Computed values

crystal  symmetry  case  functional  workfunction [eV]  lab value
Sc2Pt2Ga3Al  Cm  (010) surface, 10.5 Å film  DFT (PBEsol)  4.46  -
HfTi₂C₂ (112̄0)  R3̄m  7.9 Å thin film  SOGGA  3.26  -
Sc₂As (001)  P4/nmm  14.8 Å thin film  vdW-DF-cx  2.80  -
RuAl₈ (001)  I4/mmm  7.8 Å thin film  DFT-LDA  4.34  -
Nb  Cccm  (001) surface, 4.8 Å film  hybrid DFT (HSE06)  4.48  Nb (bcc, Im-3m): work function = 4.02 eV (single crystal, (001) face)
Ba₂NiGe (112̄0)  R3m  6.4 Å thin film  DFT (PBEsol)  2.63  -
VCu2  P6/mmm  (10-10) surface, 10.7 Å film  r²SCAN+rVV10  5.21  -
Ag₃CuAl₃ (110)  I4mm  4.2 Å thin film  vdW-DF-cx  4.08  -